Simulation summary

amorphous Al₂O₃ layer between (001)-oriented TaN electrodes with an additional 4.8 oxygen atoms per square nanometre, Ta atom (bonded to 5 N at 2.22 to 2.28 Å; 1.8 Å from the defect's centre; 4.4 Å into the electrode from the electrode's outer plane) at an N vacancy (4.4 Å into the electrode from the electrode's outer plane) in a stack | LAK ΔSCF on r2SCAN geometries (remark: atoms' shifts narrowly missed their lab check; one small model of the interface; the stack has a lower, rebuilt form) | EB^F(Ta 4f, solid) − EB^V(Ta 4f, TaF₅ gas): -11.99 eV | ΔEB(Ta 4f) relative to the electrode-interior average without the defect: -0.35 eV
(001)-oriented monoclinic HfO₂ between (001)-oriented TaC electrodes, Ta atom (bonded to 5 C at 2.14 to 2.33 Å; 2.2 Å from the defect's centre; in the electrode's outer plane) at an O vacancy (2.1 Å into the monoclinic HfO2(001) from the electrode's outer plane) in a stack | PBEsol ΔSCF on r2SCAN geometries (remark: atoms' shifts narrowly missed their lab check; one small model of the interface; the stack has a lower, rebuilt form; atoms move off their sites) | EB^F(Ta 4f, solid) − EB^V(Ta 4f, TaF₅ gas): -11.76 eV | ΔEB(Ta 4f) relative to the electrode-interior average without the defect: -0.16 eV | initial-state contribution to the Ta 4f core-level shift relative to the mean line position inside the electrode without the defect: -0.17 eV | final-state shift ΔE_final(Ta 4f) from the defect-free electrode-interior average: 0.01 eV
amorphous HfO₂ layer between (001)-oriented TaN electrodes with an additional 4.8 oxygen atoms per square nanometre, Ta atom (bonded to 1 H at 1.88 Å, 1 O at 2.06 Å and 5 N at 2.11 to 2.40 Å; bonded to the added H; 0.4 Å outside the electrode's outer plane) at H on O's site (1.9 Å into the amorphous HfO2 from the electrode's outer plane) in a stack | PBEsol ΔSCF on r2SCAN geometries (remark: atoms' shifts narrowly missed their lab check; one small model of the interface; the stack has a lower, rebuilt form; includes a wider rearrangement of the stack; atoms move off their sites) | EB^F(Ta 4f, solid) − EB^V(Ta 4f, TaF₅ gas): -10.85 eV | ΔEB(Ta 4f) relative to the electrode-interior average without the defect: 0.54 eV | initial-state contribution to the Ta 4f core-level shift relative to the mean line position inside the electrode without the defect: 0.52 eV | final-state shift ΔE_final(Ta 4f) from the defect-free electrode-interior average: 0.02 eV